DFT results

At the r2SCAN+rVV10 with independent particles and r2SCAN+rVV10's gap, where absorption reaches 1 per μm level, potassium cadmium phosphide (K4CdP2) (R-3m) (remark: by direct transitions alone, 0.70 eV above the indirect gap) shows an optical absorption edge taken at α = 1 μm⁻¹ of 1.84 eV.
At the r2SCAN with independent particles and HSE06's gap, where absorption reaches 1 per μm level, YTeCl (P4/nmm) (gap: HSE06, wavelength: 589, thickness: 500) (remark: 0.32 eV above the gap) shows an optical absorption edge taken at α = 1 μm⁻¹ of 1.56 eV.